When silver in an interstitial position in ordered Hf0.5Zr0.5O2 (space group P21) (ordered phase of the alloy) is calculated with DD-RSH-CAM, the nearest-neighbour Ag–O distance, charge state +3 is 1.92 Å, the nearest-neighbour Ag–O distance, charge state +2 is 2.00 Å, the nearest-neighbour Ag–O distance, charge state +1 is 2.11 Å and the nearest-neighbour Ag–O distance, charge state -1 is 2.31 Å.
When the gas-phase dissociation LaCl2(OtBu) → LaCl2 + OtBu is calculated with ωB97M-V//ωB97X-D3(BJ) (remark: not checked against measurements), the energy required to break the bond at T = 0 K is 5.16 eV.
We ran harmonic transition-state theory on r²SCAN+rVV10//rev-vdW-DF2 on the elementary step SiH3Cl* → SiH2Cl* + H* on NiSi(111) (Ni/Si termination, Cl precoverage 6.9 nm⁻²) (simulation cell of 1.16 nm² in the surface plane) (remark: the same calculation in rev-vdW-DF2 missed its lab check on clean surfaces' barriers; the layer rearranges into a higher form than its reference, and a lower one may exist) and found that its 300 °C reverse rate constant per site at unit coverages, log10(k/s⁻¹) is 6.5.
We ran ωB97X-D3(BJ) on gaseous NbF5(PMe3)⁻ (doublet, anion of: pentafluoro(trimethylphosphine)niobium) and found that its largest angle subtended at Nb by F and P is 175 deg.
We ran rev-vdW-DF2 on SiH3 adsorbed on Si-terminated Mo3Si(110) precovered with 5.9 I per nm² (1.35 nm² cell) (remark: an adsorbed state may be short-lived) and found that its net Bader charge of the adsorbate is -0.24 e, its adsorption-induced work function change is 0.18 eV and its maximum harmonic vibrational wavenumber of the adsorbate is 2204 cm^-1.
We ran HSE06 on a Si dangling bond (backed by three C) with N in place of the Si near the interface of SiO2 on the polar faces of 4H-SiC (model 2) (at a depth of 0.8 Å in 4H-SiC, measured from interface 1 between its Si face (0001) and SiO2) (remark: one site in one model; not checked against measurements) and found that its passivation reaction energy (negative if exothermic) exchanging atoms with N2 molecules and Si (Fermi level at mid-gap of 4H-SiC) is 2.97 eV.
When the band of the antisymmetric N-H stretch of NH2 bonded to Si (the higher in wavenumber of 2 such; one mode per cell) at the reacting site before the step N-H* + Hf(NMe2)4 → N-Hf(NMe2)3* + HNMe2 on Si3N4 (amorphous, surface NH2: 4.3 nm⁻², surface NH: 4.3 nm⁻²) (lateral cell size 1.2 nm²) is calculated with PBEsol (remark: not checked against measurements; one small patch, and a learned potential made the glass), the IR intensity per cell with the field normal to the surface is 3.3 km/mol.
We ran PBEsol ΔSCF on r²SCAN+rVV10 geometries on a surface Ga atom (bonded to 4 N, and to Al of the adsorbate; 1.1 Å below the adsorbate-free surface's top heavy atom) beside reacted AlMe2Cl (split into CH3AlCl (on Ga and N) and CH3 (on Ga)) on bare GaN(10-10) (coverage 1.01 per nm²) (remark: its lab check passed, but had no case like this; other products may be lower) and found that its ΔBE(Ga 2p3/2) vs. the substrate peak is 0.22 eV.
We ran LAK on r²SCAN geometries on InAlP2 (P-4m2) with Se on 6.25% of the P sites (1.4×10²¹ cm⁻³) (ordered alloy, periodic array of neutral dopants, at the undoped r2SCAN lattice, no spin-orbit coupling) (remark: not checked against measurements) and found that its scattering potential of the dopant for conduction electrons (product of cell volume and r.m.s. matrix element, wave vector change 1.11 Å⁻¹, 0.14 eV from the band edge) is 67 eV Å³.
We ran HSE06 on a Si dangling bond (backed by three Si, a model of the Pb1 centre) with added S near the interface of Si4O5N2/Si(001) interface (distance from interface 2 into the Si: 1.1 Å) (remark: one site in one model; the passivant also bonds to other atoms; this method missed its lab check) and found that its one third of the trace of the 33S hyperfine tensor A, atom with the most spin, charge state 0 is 6.4 MHz.
We ran r²SCAN on HSE06 geometries on a niobium-for-aluminum substitution in corundum (Al2O3) (charge +1, spin 1/2, about C1 symmetry, nucleus: Nb with 6 O at 1.90 to 2.09 Å, part of the defect and with the most spin) and found that its atomic spin population (Voronoi partitioning) is 0.759 electrons.
We ran TASK on missing O atom with 2 H atoms added, near the boundary of amorphous HfO2 on amorphous InGaZnO4 (in the amorphous InGaZnO4, 2.0 Å away from interface 2) (remark: one site in one model; a metastable level in HSE06; the glass itself may hold the carrier; the passivant doesn't stay bonded at the defect; the same calculation in HSE06 missed its lab check) and found that its Fermi level above the amorphous InGaZnO4 VBM at which charge states +4 and +3 have equal formation energy is 2.36 eV.
We ran DD-PBE0 on HSE06 geometries on a pair made of a fluorine-for-oxygen substitution and a missing oxygen atom in hexagonal La2O3 (space group P-3m1) (charge -3, spin 1, on the O site with 6 La at a mean 2.73 Å and the O site with 4 La at a mean 2.39 Å, about C1 symmetry, nucleus: O with 4 La at 2.30 to 2.46 Å, 2.43 Å from the atom with the most spin) (remark: the ground state is unsure) and found that its isotropic ¹⁷O HFCC is -1.51 MHz, its ¹⁷O anisotropic HFCC A_aniso (A∥ = A_iso + 2A_aniso) is 1.47 MHz, its ¹⁷O C_Q is -1.22 MHz and its atomic spin population (Voronoi partitioning) is 0.118 electrons.
We ran HSE06 on a vanadium-for-germanium substitution in argutite (GeO2) (μ_tot(q = +1) = 0 μB, μ_tot(q = 0) = 1 μB) (remark: such values missed their lab check) and found that its 0 K emission peak width (FWHM) for capture of a CBM electron by the +1 charge state is 0.60 eV.
When perovskite SrZrO3:N,F (1 N_O + 1 F_O per 8 f.u.) (lowest-energy configuration found, zero stress, space group P1, pseudocubic axes with a ≤ b ≤ c) is calculated with PBEsol on r²SCAN+rVV10 geometries (remark: not checked against measurements), the average fluorine Born charge along a is -1.25 e, the average Born effective charge of F along the b axis is -1.28 e and the mean Z*_cc(F) is -2.77 e.
When LiRh3 (space group Imm2) is calculated with r²SCAN + Boltzmann transport (remark: this method missed its lab check), the phonon-limited electrical resistivity along a at 295 K is 7.51 μΩ cm, the electrical resistivity due to phonon scattering at 295 K, current along b is 18.5 μΩ cm, the phonon-limited electrical resistivity along c at 295 K is 12.0 μΩ cm and the directionally averaged electron-phonon resistivity at 295 K is 11.1 μΩ cm.
When gaseous MgCl(NEt2) (name: chloro(diethylamido)magnesium) is calculated with binary-encounter-Bethe (BEB) theory on G0W0 levels//ωB97X-D3(BJ) (remark: not checked against measurements), the electron kinetic energy at the ionisation cross-section peak (E_peak) is 69 eV.
We ran HSE06 on r²SCAN geometries on a Zn atom (bonded to 4 O at 1.98 to 2.05 Å) (the lower in coupling of 2 such) in a-InZnO (In:Zn = 1:3) (sample 7, generated by quenching, no defect introduced) (remark: such values missed their lab check; a learned potential made the glass) and found that its ⁶⁷Zn NQCC (C_Q) is 21.9 MHz.
When the removal of one surface atom as TaO2(g) on initially bare c-TaN(100), with 2.6 N per nm² each exchanged for 2 O (lateral cell area of 0.77 nm²) is calculated with rev-vdW-DF2//r²SCAN+rVV10 (remark: not checked against measurements; a rebuilt layer, which a real surface needn't reach; an upper bound; r2SCAN+rVV10's magnetism here may be an artefact; the starting surface has a lower form), the lowest-energy removal cost among the sites examined, any ligands taken off the surface is 8.75 eV.
When the reaction TiI4(g) + 1/2 H2(g) + NH3(g) → TiN(s) + 4 HI(g) is calculated with r²SCAN+rVV10//rev-vdW-DF2 (remark: this method missed its lab check, putting depositions too far uphill), the reaction energy (electronic) is 1.69 eV, the reaction free energy ΔG(T = 200 °C, p_i = 1 bar for each gas) is 0.46 eV, the reaction free energy ΔG(T = 300 °C, p_i = 1 bar for each gas) is 0.29 eV and the reaction free energy ΔG(T = 400 °C, p_i = 1 bar for each gas) is 0.12 eV.
We ran r²SCAN on r²SCAN+rVV10 geometries on 2H-WSe2 (P63/mmc) with Ti on 4.17% of the W sites (6.7×10²⁰ cm⁻³) (bulk layered crystal, periodic array of neutral dopants, at the undoped r2SCAN+rVV10 lattice, no spin-orbit coupling) (remark: not checked against measurements) and found that its depth of E_F below the valence-band edge for rigid undoped-host bands with the same hole count is 0.391 eV and its D(E_F) for rigid bands of the pure host at matched hole density is 8.7e+21 per eV per cm³.
We ran r²SCAN ΔSCF on r²SCAN+rVV10 geometries on an N atom (bonded to 2 C and Sn, and to Hf of the surface; one of 2 alike) of intact adsorbed Sn(NMe2)4 on clean m-HfO2(-111) (θ = 0.76 nm⁻²) (remark: not checked against measurements) and found that its N 1s binding energy shift with respect to N bound to 2 C and one Sn in gas-phase TDMASn is -0.22 eV, its initial-state contribution to the N 1s core-level shift relative to N bonded to 2 C and Sn in gas-phase Sn(NMe2)4 is 0.91 eV and its screening part of the nitrogen 1s chemical shift, ref. N bound to 2 C and Sn in gaseous TDMASn is -1.13 eV.
We ran HISS on an O vacancy in the interfacial region between Al2O3 and the As-terminated GaAs(001) substrate (4.0 Å into amorphous Al2O3 from interface 1, the upper As-terminated GaAs(001) face against Al2O3, site bonded to 3 Al) (remark: one site in one model; shallow levels aren't counted; a lower structure may be missing) and found that its thermodynamically stable charge state for E_F at the GaAs valence band maximum is 2 e and its stable charge q at the GaAs conduction-band edge Fermi level position is 0.00 e.
We ran PBE0-D3(BJ) on r²SCAN+rVV10 geometries on the reaction Si-O + HBr → Si-Br + H-O of one molecule with one Si-O bond in methyl-terminated OSG (SiCOH) with Me/Si ≈ 0.33 (Si30C10O55H30 cell) (single reaction site picked for a low TS: breaking bond 1.62 Å, first shell of attacked Si 4 O, first shell of leaving O 2 Si, angle at leaving atom 122°) (remark: the glass is a bond-switching model) and found that its calculated zone-center band gap of the bare supercell before adding the molecule is 8.08 eV and its calculated band gap E_g of the simulation cell (Γ point, pre-reactive complex) is 7.44 eV.
We ran PBEsol on r²SCAN geometries on vacancy-mediated zirconium diffusion in RuAl (space group Pm-3m) (substitutional on the Al site, paired with V_Al) (remark: the same calculation in r2SCAN missed its lab check; a structure wasn't relaxed in its final electronic state; an upper bound; the vacancy wasn't relaxed in its final electronic state) and found that its activation energy of diffusion at a fixed vacancy concentration is 3.17 eV.
When GaN (P63mc) with Ca on 6.25% of the Ga sites (2.7×10²¹ cm⁻³) (periodic array of neutral dopants, at the undoped r2SCAN lattice, no spin-orbit coupling) is calculated with r2SCAN (remark: not checked against measurements), the change in CBM energy due to doping, with the host atom cores as reference is 0.127 eV, the spectral weight P_Km(k) of the conduction band edge state is 94 %, the Ca contribution to the conduction band minimum is 0.4 % and the conduction band edge spin splitting (minority minus majority) is 0.037 eV.
When an O atom (bonded to 1 In, 1 Ga and 2 Zn; 3.13 Å from the defect) at an O vacancy (charge +2; the missing O was bonded to 1 In, 1 Ga and 1 Zn; nearest metals Ga at 2.0 Å, Zn at 2.3 Å, In at 2.8 Å, Ga at 3.1 Å and Zn at 3.1 Å) in amorphous In-Ga-Zn oxide (In:Ga:Zn = 1:4:1) is calculated with HSE06 on r²SCAN geometries (remark: such values missed their lab check; a learned potential made the glass; includes a lasting rearrangement of the glass), the ¹⁷O quadrupole coupling constant (C_Q) is 1.01 MHz.
We ran r2SCAN on a free-standing 0.41 nm diameter [001] nanowire of HfSi2 (space group Cmcm) (3 atoms per unit cell, composition HfSi2) (remark: magnetic here, unlike the bulk, perhaps spuriously; functionals differ widely on its moments; another spin state competes) and found that its Fermi-level DOS per atom is 0.749 states/(eV atom).
When an O atom (bonded to 1 In, 1 Ga and 2 Zn; 3.56 Å from the defect) at interstitial H (charge -1; as H on metal; nearest metals Zn at 1.6 Å, In at 2.3 Å, In at 2.6 Å, Zn at 3.7 Å and Ga at 3.7 Å) in amorphous 3:1:1 indium-gallium-zinc oxide is calculated with r2SCAN (remark: not checked against measurements; a learned potential made the glass; usually not the lowest form at this charge; includes a lasting rearrangement of the glass; without the cell's charged background, about 0.2 eV higher per unit of positive charge; with the core hole its sign may differ), the initial-state O 1s core-level binding energy shift relative to the O average in the defect-free film is 0.18 eV and the initial-state contribution to the O 1s binding energy shift, referenced to the same atom with no defect present is -0.13 eV.
When a C atom (in C6H16N, which has no bond to the surface; bonded to 3 H and C; one of 3 alike) of reacted NEt3 (turned into C6H16N (with H from the slab, with no bond to the surface)) on hydroxylated anatase TiO2(001), with 4.7 terminal OH per nm² (coverage 0.78 per nm²) is calculated with PBEsol ΔSCF on r²SCAN+rVV10 geometries (remark: not checked against measurements; the real surface's full reconstruction is left out; other products may be lower), the core-level C 1s binding-energy shift (relative to C bonded to 3 H and C in gaseous NEt3) is 0.80 eV.
When the aqueous conversion of [Ba(C6H4O2)(OH)(H2O)6]⁻ (distorted capped square antiprismatic, singlet, ligand bound by 2 phenolic O) to [Ba(C6H4O2)(OH)(H2O)5]⁻ (dodecahedral, singlet, ligand bound by 2 phenolic O) (balanced by liquid water; ligand, in any protonation state: catecholate) is calculated with ωB97M-V/SMD//B3LYP-D4 with no outer waters (remark: not checked against measurements), the standard Gibbs free energy change at 25 °C is 4.0 kJ mol⁻¹.
When gaseous Ru(C2Me2)(CO)4 (name: (2-butyne)tetracarbonylruthenium) is calculated with binary-encounter-Bethe (BEB) theory on G0W0 levels//ωB97X-D3(BJ) (remark: not checked against measurements), the σ_ion (total, electron impact, 70 eV) is 28.6 Å², the σ_ion (total, electron impact, 100 eV) is 28.4 Å², the σ_ion (total, electron impact, 200 eV) is 23.4 Å², the σ_ion (total, electron impact, 500 eV) is 14.1 Å² and the σ_ion (total, electron impact, 1000 eV) is 8.67 Å².